Relaxed structures from a DFT study of the aqueous equilibrium [Y(C4H5O6)(H2O)6]²⁺ ⇌ [Y(C4H4O6)(H2O)5]⁺ + H2O + H⁺; ligand, in any protonation state: L-tartrate

They can include metastable forms and fragments. Learned potentials proposed many of the starting structures.

A dissolved species (4 C, 19 H, 13 O and 1 Y atoms, charge +2, singlet), relaxed in B3LYP-D4 in a continuum of water:
37
pbc="F F F"
Y 0.902 1.217 -0.064
O 0.488 -0.995 -0.404
C 0.538 -2.054 0.3
O 1.458 -2.354 1.082
C -0.685 -2.977 0.153
O -0.714 -3.449 -1.195
C -1.983 -2.2 0.471
O -1.863 -1.676 1.775
C -2.32 -1.084 -0.533
O -2.792 -0.02 -0.171
O -2.15 -1.346 -1.82
H -0.599 -3.817 0.854
H -2.818 -2.92 0.408
O 2.842 0.919 -1.447
O 1.561 2.871 1.539
O 2.63 0.116 1.231
O -0.211 0.582 2.015
O -1.253 2.297 -0.053
O -0.049 0.896 -2.282
O 1.271 3.315 -1.237
H 2.365 -0.839 1.289
H -1.465 2.746 0.781
H -0.483 1.662 -2.689
H -0.84 -0.174 1.951
H 1.808 3.303 -2.045
H 3.466 0.229 -1.169
H 1.292 2.788 2.468
H -1.173 -4.305 -1.223
H -2.741 -1.455 2.124
H 2.762 0.418 2.143
H 1.447 3.806 1.306
H 0.472 3.818 -1.46
H -1.935 1.597 -0.151
H -1.661 -2.209 -1.921
H -0.686 0.163 -2.351
H 2.712 0.796 -2.401
H 0.405 0.337 2.722

A dissolved species (4 C, 17 H, 12 O and 1 Y atoms, charge +2, singlet), relaxed in B3LYP-D4 in a continuum of water:
34
pbc="F F F"
Y -0.931 -0.003 1.133
O 1.382 -0.048 1.146
C 2.118 0.099 0.129
O 3.329 -0.213 0.069
C 1.467 0.697 -1.124
O 0.087 0.879 -0.856
C 1.639 -0.228 -2.368
O 0.57 -0.008 -3.256
C 2.978 0.004 -3.081
O 4.071 -0.088 -2.364
O 2.998 0.252 -4.276
H 1.932 1.678 -1.321
H 1.614 -1.281 -2.039
O -2.967 -0.562 2.266
O -1.398 2.333 1.248
O -0.732 -1.9 -0.319
O -0.466 0.811 3.359
O -2.753 0.256 -0.44
O -0.494 -1.906 2.551
H -0.858 -1.778 -1.274
H -3 -0.546 3.236
H -1.114 -2.652 2.512
H -1.936 2.697 1.969
H -2.643 -0.154 -1.313
H -0.047 0.162 3.948
H 0.933 0.387 -4.071
H -3.803 -0.175 1.96
H 3.865 -0.183 -1.36
H -0.391 0.907 -1.706
H 0.391 -2.295 2.457
H -1.661 2.812 0.445
H 0.059 1.623 3.447
H -1.176 -2.732 -0.091
H -3.065 1.159 -0.612

A dissolved species (4 C, 21 H, 14 O and 1 Y atoms, charge +2, singlet), relaxed in B3LYP-D4 in a continuum of water:
40
pbc="F F F"
Y -0.339 -0.743 -1.238
O 0.746 0.227 0.543
C 1.261 -0.191 1.626
O 2.099 -1.109 1.719
C 0.767 0.535 2.887
O -0.665 0.49 2.878
C 1.233 2.009 2.895
O 2.637 2.048 2.909
C 0.683 2.829 1.725
O -0.628 2.776 1.508
O 1.402 3.546 1.058
H 1.159 0.04 3.784
H 0.813 2.475 3.807
O -0.565 -2.717 0.173
O -1.21 -0.026 -3.465
O 0.023 -2.467 -2.94
O 1.896 -1.855 -0.898
O -2.544 -1.668 -1.765
O 1.431 0.328 -2.511
O -0.884 1.633 -1.218
O -2.055 -0.399 0.568
H -1.001 0.428 3.786
H 2.925 2.771 2.324
H -1.028 2.058 2.06
H -1.357 -2.677 0.732
H 0.174 -2.876 0.783
H -0.741 0.711 -3.887
H -2.151 0.203 -3.512
H 0.922 -2.763 -3.15
H -0.347 -2.151 -3.781
H 2.135 -1.699 0.051
H 1.967 -2.812 -1.035
H -3.014 -2.076 -1.02
H -2.61 -2.3 -2.497
H 1.508 1.29 -2.409
H 2.282 -0.042 -2.221
H -0.902 2.067 -0.345
H -1.683 1.926 -1.682
H -2.712 0.283 0.359
H -1.628 -0.101 1.399

A dissolved species (4 C, 15 H, 11 O and 1 Y atoms, charge +2, singlet), relaxed in B3LYP-D4 in a continuum of water:
31
pbc="F F F"
Y 0.004 -0.061 -1.004
O 1.769 -1.363 -0.24
C 1.898 -1.618 1.007
O 2.908 -2.064 1.563
C 0.655 -1.273 1.862
O -0.521 -1.324 1.047
C 0.75 0.185 2.319
O 0.806 0.946 1.123
C -0.441 0.533 3.215
O -0.581 0.042 4.314
O -1.284 1.412 2.678
H 0.573 -1.945 2.725
H 1.659 0.324 2.924
O -1.649 -1.645 -1.64
O 1.48 1.709 -1.539
O -1.883 1.075 -0.115
O -0.965 1.022 -2.94
O 0.959 -1.154 -2.903
H 1.858 -1.508 -2.811
H -2.209 1.873 -0.558
H -2.572 -1.498 -1.378
H -0.948 1.992 -2.97
H 2.299 1.814 -1.029
H 1.711 1.893 -2.464
H -1.878 0.77 -3.154
H 0.924 -0.718 -3.77
H -1.795 1.296 0.833
H -1.675 -1.963 -2.556
H -2.016 1.603 3.298
H -0.773 -2.246 0.872
H 0.937 1.892 1.29

A dissolved species with 12 outer waters (4 C, 41 H, 24 O and 1 Y atoms, charge +2, singlet), relaxed in B3LYP-D4 in a continuum of water:
70
pbc="F F F"
Y -0.663 -0.533 0.811
O 1.667 -0.477 0.829
C 2.412 -0.358 -0.171
O 3.655 -0.584 -0.154
C 1.761 0.079 -1.49
O 0.374 0.162 -1.263
C 2.081 -0.931 -2.635
O 1.082 -0.837 -3.625
C 3.454 -0.706 -3.288
O 4.503 -0.625 -2.52
O 3.536 -0.637 -4.51
H 2.158 1.072 -1.76
H 2.094 -1.954 -2.215
O -2.721 -0.913 1.994
O -1.415 1.709 0.764
O -0.256 -2.607 -0.337
O 0.016 0.565 2.898
O -2.401 -0.644 -0.857
O -0.22 -2.254 2.416
H -0.571 -2.623 -1.275
H -2.717 -0.555 2.921
H -0.409 -2.029 3.339
H -1.917 2.044 1.552
H -2.107 -1.118 -1.666
H 0.87 0.242 3.306
H 1.522 -0.872 -4.496
H -3.501 -0.534 1.561
H 4.247 -0.626 -1.516
H -0.067 0.711 -1.974
H 0.67 -2.707 2.414
H -1.969 1.933 -0.025
H 0.112 1.527 2.821
H -0.57 -3.424 0.079
H -2.715 0.245 -1.155
O -2.313 0.283 4.346
H -2.359 -0.04 5.278
H -1.365 0.335 4.093
O -0.706 1.707 -3.131
H -0.898 1.18 -3.922
H 0.038 2.317 -3.394
O -2.791 2.605 2.937
H -3.731 2.731 2.735
H -2.76 1.836 3.552
O 2.14 -3.501 2.314
H 2.888 -2.86 2.382
H 2.284 -4.139 3.029
O 2.641 1.778 -5.775
H 2.91 0.914 -5.407
H 2.016 1.562 -6.484
O -1.176 -2.152 -2.836
H -0.399 -1.721 -3.265
H -1.518 -2.805 -3.466
O -2.856 1.952 -1.499
H -3.644 2.487 -1.755
H -2.174 2.052 -2.202
O 4.073 -1.539 2.403
H 4.062 -1.178 1.484
H 5.002 -1.697 2.629
O 2.284 -0.23 4.077
H 2.099 -0.861 4.789
H 2.942 -0.683 3.499
O 1.415 3.208 -3.778
H 1.864 2.725 -4.516
H 1.228 4.092 -4.128
O -2.551 -0.584 6.943
H -1.922 -0.157 7.547
H -2.39 -1.534 7.06
O -5.063 3.442 -2.203
H -5.534 3.812 -1.44
H -5.733 2.918 -2.671

A dissolved species with 12 outer waters (4 C, 43 H, 25 O and 1 Y atoms, charge +2, singlet), relaxed in B3LYP-D4 in a continuum of water:
73
pbc="F F F"
Y 0.665 0.714 0.061
O -0.155 -1.397 -0.29
C -0.396 -2.451 0.371
O 0.344 -2.919 1.266
C -1.726 -3.151 0.026
O -1.761 -3.594 -1.322
C -2.876 -2.14 0.229
O -2.773 -1.63 1.531
C -2.898 -1.005 -0.815
O -3.227 0.139 -0.533
O -2.607 -1.322 -2.061
H -1.879 -3.991 0.718
H -3.828 -2.683 0.085
O 2.645 0.004 -1.025
O 1.232 2.259 1.774
O 1.905 -0.697 1.666
O -0.903 0.35 1.953
O -1.274 2.178 -0.301
O -0.041 0.443 -2.239
O 1.687 2.649 -1.051
H 1.463 -1.584 1.603
H -1.617 2.548 0.549
H -0.02 1.133 -2.944
H -1.585 -0.352 1.817
H 2.179 2.387 -1.866
H 3.091 -0.878 -0.979
H 1.272 1.89 2.678
H -0.918 -4.077 -1.578
H -3.671 -1.429 1.913
H 1.715 -0.38 2.58
H 2.042 2.808 1.638
H 1.03 3.318 -1.357
H -1.994 1.589 -0.609
H -2.246 -2.266 -2.075
H -0.837 -0.092 -2.387
H 2.803 0.367 -1.92
H -1.412 1.169 2.156
O 2.295 -4.46 -0.107
H 1.692 -4 0.51
H 2.928 -3.758 -0.385
O 0.97 0.505 3.938
H 0.91 0.268 4.875
H 0.095 0.321 3.533
O -2.345 2.676 2.14
H -3.284 2.396 2.012
H -2.343 3.414 2.767
O 4.568 -1.487 1.729
H 5.154 -0.716 1.76
H 3.653 -1.117 1.768
O -0.417 4.094 -2.041
H -0.693 5.01 -1.886
H -0.943 3.527 -1.428
O 3.968 -2.352 -0.759
H 4.712 -2.487 -1.366
H 4.366 -2.098 0.115
O -4.675 1.449 1.436
H -4.207 0.977 0.709
H -5.387 1.95 1.009
O 0.255 2.418 -4.1
H -0.046 3.168 -3.535
H -0.282 2.444 -4.905
O 0.439 -4.854 -2.052
H 0.773 -4.47 -2.877
H 1.165 -4.714 -1.386
O 3.31 3.767 0.885
H 4.176 3.333 0.922
H 2.899 3.45 0.048
O -5.159 -1.012 2.546
H -5.141 -0.062 2.281
H -5.159 -1.011 3.516
O 2.785 1.611 -3.33
H 1.99 1.882 -3.841
H 3.546 2.028 -3.762

A dissolved species with 12 outer waters (4 C, 45 H, 26 O and 1 Y atoms, charge +2, singlet), relaxed in B3LYP-D4 in a continuum of water:
76
pbc="F F F"
Y 0.454 1.196 0.149
O -0.467 -0.947 -0.309
C -0.406 -2.099 0.197
O 0.637 -2.604 0.696
C -1.7 -2.939 0.197
O -1.867 -3.616 -1.037
C -2.927 -2.039 0.416
O -2.742 -1.347 1.623
C -3.226 -1.104 -0.765
O -3.653 0.034 -0.6
O -3.098 -1.601 -1.975
H -1.65 -3.656 1.031
H -3.812 -2.702 0.468
O 1.981 0.391 -1.617
O 0.321 2.894 1.952
O 1.98 -0.299 1.338
O -0.623 0.27 2.254
O -1.841 1.928 0.24
O -0.556 0.971 -2.168
O 0.512 3.249 -1.116
H 1.596 -1.204 1.268
H -2.153 2.232 1.111
H -1.051 1.752 -2.514
H -1.346 -0.365 2.021
H 0.795 4.047 -0.622
H 2.198 -0.576 -1.524
H -0.544 3.005 2.388
H -1.124 -4.28 -1.205
H -3.485 -0.713 1.812
H 2.911 -0.397 1.02
H 0.635 3.789 1.696
H -0.306 3.478 -1.604
H -2.497 1.258 -0.041
H -2.635 -2.493 -1.918
H -1.148 0.208 -2.237
H 1.382 0.458 -2.381
H -0.01 -0.219 2.822
O 2.635 2.377 0.574
H 3.385 2.131 -0.014
H 2.919 2.172 1.487
O 1.657 4.952 0.716
H 2.085 5.812 0.837
H 2.366 4.276 0.68
O -2.316 2.258 3.042
H -2.417 2.627 3.932
H -1.707 1.489 3.115
O 0.792 -5.278 1.243
H 0.755 -4.296 1.144
H 1.719 -5.479 1.444
O -4.237 2.219 -2.266
H -4.063 1.373 -1.798
H -4.706 1.968 -3.077
O 0.012 -5.401 -1.414
H 0.775 -5.045 -1.932
H 0.354 -5.499 -0.495
O -1.79 3.324 -2.731
H -1.763 3.681 -3.631
H -2.718 3.003 -2.589
O 4.45 1.436 -1.245
H 3.638 1.115 -1.7
H 4.981 1.911 -1.902
O -4.502 0.619 2.237
H -4.666 0.875 1.314
H -3.829 1.263 2.551
O 2.677 -2.201 -1.188
H 2.01 -2.41 -0.497
H 3.478 -1.941 -0.684
O 2.421 1.603 3.376
H 2.273 0.763 2.897
H 1.635 2.13 3.127
O 4.507 -0.778 0.363
H 5.265 -0.937 0.945
H 4.739 0.001 -0.192
O 2.202 -4.398 -2.784
H 1.987 -4.075 -3.673
H 2.46 -3.594 -2.274
